ordered PtSe0.25S1.75, 2D slab | DFT-r2SCAN (remark: doubtful) | VBM depth below vacuum: 6.60 eV
BiSbTe3, 2D slab | rSCAN (remark: doubtful) | VBM depth below vacuum: 4.30 eV
VReSe2S2, 2D slab, in-plane uniaxial ε = -0.5%, ⊥ shortest lattice translation | DFT-r2SCAN (remark: doubtful) | VBM depth below vacuum: 5.53 eV
arsenic(III) sulfide, 2D slab | DFT-PBEsol | VBM depth below vacuum: 5.68 eV
InGe2SbS5, 2D slab | LAK (remark: doubtful) | VBM depth below vacuum: 6.25 eV
In6TeS5, 2D slab, uniaxial strain of +1.5% parallel to the shortest primitive vector | r2SCAN+rVV10 (remark: doubtful) | VBM depth below vacuum: 6.53 eV
BiSbS3, 2D slab, in-plane uniaxial ε = -0.75%, ⊥ shortest lattice translation | DFT-PBE (remark: doubtful) | VBM depth below vacuum: 6.09 eV
CrS2, sheet | DFT-r2SCAN | VBM depth below vacuum: 6.07 eV
CNH6F, 2D slab | DFT-PBE (remark: doubtful) | VBM depth below vacuum: 7.64 eV
GST124, 2D slab, biaxially strained in plane by +1.5% | DFT-PBE (remark: doubtful) | VBM depth below vacuum: 4.66 eV
lead(II) oxide, 2D slab | PBE+D3(BJ) | VBM depth below vacuum: 4.75 eV
gallium telluride, 2D slab | DFT-r2SCAN | VBM depth below vacuum: 5.50 eV
titanium disulfide, 2D slab | DFT-HSE06 | VBM depth below vacuum: 6.19 eV
tin disulfide, 2D slab | DFT-PBE | VBM depth below vacuum: 6.81 eV
WSeTe, 2D slab, uniaxial strain of +2.25% parallel to the shortest primitive vector | rev-vdW-DF2 (remark: doubtful) | VBM depth below vacuum: 5.44 eV
copper(II) chloride, 2D slab, uniaxial strain of +3% in the sheet plane, transverse to the shortest primitive vector, no Poisson relaxation | DFT-PBE (remark: doubtful) | VBM depth below vacuum: 6.59 eV